Computed values

Compound  Symmetry  System  Method  Remark  Smallest-magnitude ¹¹⁹Sn A-tensor principal component [MHz]  Intermediate-magnitude principal value of the ¹¹⁹Sn hyperfine tensor [MHz]  tin-119 hyperfine tensor eigenvalue with the largest absolute value [MHz]
rutile SnO$_{2}$  P4$_{2}$/mnm, no. 136  Bi incorporated on the Sn sublattice, charge 0, spin 1/2, about D2h symmetry, nucleus: Sn with 6 O at 2.04 to 2.08 Å, 3.78 Å from the atom with the most spin, mean of 4 alike  DFT-HSE06  the isotropic part lacks core polarization  -156  -157  -166
monoclinic HfO2  P21/c  Sn on Hf's site next to interstitial N, charge 0, spin 1/2, about C1 symmetry, nucleus: Sn with 5 O at 2.02 to 2.14 Å and 1 N at 2.09 Å, part of the defect, 2.09 Å from the atom with the most spin  DFT-HSE06  the isotropic part lacks core polarization  223  232  246